When C$_{12}$H$_{10}$BiBr$_{3}$N$_{2}$ (P$\bar{1}$) is calculated with DFT-HSE06, the calculated direct band gap is 3.08 eV, the calculated band gap with SOC is 2.91 eV and the calculated minimum direct band gap with spin-orbit coupling is 2.99 eV.
When K2RaPtO4 (I-4m2) is calculated with DFT-HSE06, the calculated direct band gap is 1.14 eV.
We ran DFT-HSE06 on VCaRbS$_{4}$ (P2$_{1}$/m) and found that its calculated direct band gap is 2.39 eV and its calculated band gap with SOC is 2.33 eV.
When ScGeTaO$_{6}$ (P4$_{2}$nm) is calculated with DFT-HSE06, the calculated direct band gap is 4.06 eV, the calculated band gap with SOC is 4.06 eV and the calculated minimum direct band gap with spin-orbit coupling is 4.06 eV.
We ran r2SCAN+rVV10 on C6H6O3 (P-1) and found that its calculated direct band gap is 3.20 eV.
When IrNdBa$_{2}$O$_{6}$ (Fm$\bar{3}$m) is calculated with DFT-HSE06 (remark: 4f levels left out), the calculated direct band gap is 1.26 eV.
When MnSrF$_{6}$ (Fm$\bar{3}$m) is calculated with r2SCAN+U, the calculated direct band gap is 4.15 eV.
When C$_{16}$H$_{12}$N$_{6}$O$_{6}$ (P2$_{1}$/c) is calculated with DFT-HSE06, the calculated direct band gap is 2.32 eV and the calculated band gap with SOC is 2.26 eV.
We ran DFT-HSE06 on FeLiP (P4/nmm) and found that its calculated direct band gap is 0.88 eV.
We ran DFT-HSE06 on 15R-silicon carbide and found that its calculated direct band gap is 4.27 eV and its calculated band gap with SOC is 2.85 eV. Experimentally, it has a band gap of 3.05 eV (15R, indirect, exciton gap). Experimentally, SiC (3C, F-43m) has a smallest direct gap of 6.0 eV (298 K).
When ZnSrOTe (P6$_{3}$mc) is calculated with DFT-HSE06, the calculated direct band gap is 2.89 eV, the calculated band gap with SOC is 2.60 eV and the calculated minimum direct band gap with spin-orbit coupling is 2.60 eV.
When FrPd2S3 (R-3m) is calculated with DFT-HSE06, the calculated direct band gap is 1.83 eV, the calculated band gap with SOC is 1.78 eV and the calculated minimum direct band gap with spin-orbit coupling is 1.78 eV.
When Rb$_{2}$PtI$_{6}$O$_{18}$ (R$\bar{3}$) is calculated with DFT-HSE06, the calculated direct band gap is 4.07 eV, the calculated band gap with SOC is 3.90 eV and the calculated minimum direct band gap with spin-orbit coupling is 4.02 eV.
When GdK$_{3}$Si$_{2}$O$_{7}$ (P6$_{3}$/mcm) is calculated with DFT-HSE06, the calculated direct band gap is 5.23 eV.
We ran DFT-HSE06 on Fe$_{2}$Ca$_{2}$N$_{3}$ (C2/m) and found that its calculated direct band gap is 1.59 eV.
When YRaBr$_{5}$ (C2/c) is calculated with r2SCAN+rVV10, the calculated direct band gap is 3.59 eV and the calculated band gap with SOC is 3.53 eV.
We ran DFT-HSE06 on Mn$_{7}$F$_{16}$ (R$\bar{3}$) and found that its calculated direct band gap is 1.89 eV.
We ran DFT-HSE06 on Nb$_{10}$NaO$_{18}$ (P2$_{1}$/c) and found that its calculated direct band gap is 1.01 eV.
When Tl$_{2}$KSbCl$_{6}$ (R3) is calculated with DFT-HSE06, the calculated direct band gap is 3.91 eV, the calculated band gap with SOC is 3.75 eV and the calculated minimum direct band gap with spin-orbit coupling is 3.75 eV.
When W3MoTe8 (P-6m2) is calculated with DFT-HSE06, the calculated direct band gap is 1.24 eV, the calculated band gap with SOC is 0.89 eV and the calculated minimum direct band gap with spin-orbit coupling is 0.92 eV.
We ran DFT-HSE06 on NaLuCr2O8 (I-4m2) and found that its calculated direct band gap is 3.45 eV and its calculated band gap with SOC is 3.45 eV.
When MgO (R-3m) is calculated with DFT-HSE06, the calculated direct band gap is 5.85 eV and the calculated band gap with SOC is 5.84 eV. In the lab, MgO (Fm-3m) shows a band gap of 7.8 eV (direct). In the lab, MgO (magnesia, Fm-3m) shows a band gap of 7.8 eV.
We ran DFT-HSE06 on Mn$_{2}$CsGeCl$_{8}$ (P$\bar{3}$) and found that its calculated direct band gap is 1.87 eV.
We ran DFT-HSE06 on GaLaCs$_{2}$Cl$_{6}$ (Fm$\bar{3}$m) and found that its calculated direct band gap is 4.16 eV and its calculated band gap with SOC is 4.10 eV.